Q: What does r2SCAN+D3(BJ) give for Ga2Al3As5 (I-4m2) (-1.6% biaxial strain in the (001) plane)?
A: The harmonic mean of the directional hole effective masses is 0.222 m0, the strain energy is 4.566 meV per atom and the average in-plane normal stress (+ tensile, − compressive) is -2.170 GPa.

Task: estimate the DFT (PBE) result for tetragonal Pb2HfTiO6 (P4mm).
Answer: harmonic mean of the directional hole effective masses 0.572 m0

Task: estimate the WC result for monoclinic ordered Na0.25Li1.75O (Cm) ((010) in-plane biaxial strain of +1%) (remark: doubtful).
Answer: harmonic mean of the directional hole effective masses 2.164 m0

Task: estimate the DFT (PBE) result for HfZrGe2O8 (I-4) (-1.5% uniaxial strain along [110], other dimensions held) (remark: doubtful).
Answer: harmonic mean of the directional hole effective masses 1.450 m0

Q: What does r2SCAN meta-GGA give for ScAlN2 (P-6m2) (on the lattice of InAlN2)?
A: The harmonic mean of the directional hole effective masses is 0.349 m0.

Q: What does DFT (PBE) give for elpasolite K2NaAlF6 (under biaxial strain of +2% in the (111) plane, other dimensions fixed) (remark: doubtful)?
A: The harmonic mean of the directional hole effective masses is 4.344 m0.

Q: What does DFT (PBEsol) give for In2GaAl3N6 (Cm) (+0.75% biaxial strain in the (001) plane)?
A: The harmonic mean of the directional hole effective masses is 1.400 m0, the strain energy is 1.229 meV per atom and the average in-plane normal stress (+ tensile, − compressive) is 2.269 GPa.

Q: What does DFT (PBEsol) give for tetragonal Sr3O2Se (I4/mmm)?
A: The harmonic mean of the directional hole effective masses is 0.407 m0.